DFT results

Crystal, Space group, System, Theory, WF [eV], expt.
tetragonal SnThN, "P4/nmm, No. 129", (101) slab, r2SCAN+rVV10, 3.65, -
tetragonal Mo3V2H, "I-4m2, No. 119", (001) slab, DFT-r2SCAN, 4.21, -
hexagonal InLiSi, "P63mc, No. 186", (10-10) slab, r2SCAN+rVV10, 3.02, -
monoclinic molybdenum dioxide, "P21/c, No. 14", (011) slab, DFT-r2SCAN, 5.32, MoO2 (P21/c): work function 5.9 eV (photoemission spectroscopy)
orthorhombic NiWB2, "Pmma, No. 51", "(001) slab, no spin", DFT-r2SCAN, 4.98, -
trigonal Hf6O, "P-31c, No. 163", (11-22) slab, DFT-r2SCAN, 3.88, -
PrIr2Si2, P4/nmm, (101) surface, DFT-r2SCAN, 3.37, -
cubic GaPd, "P213, No. 198", (110) slab, DFT-r2SCAN, 4.71, -
monoclinic Rh2ZrY4N, "C2/c, No. 15", (11-1) slab, DFT-PBEsol, 3.46, -
Y15Bi4Mg5AsSe15, R-3m, (01-12) surface, r2SCAN+rVV10, 3.21, -
Ti3P-type Ta3Ge, -, (110) slab, DFT-PBEsol, 3.85, -
tetragonal RhCoFe2, "P4/mmm, No. 123", (101) slab, DFT-r2SCAN, 4.43, -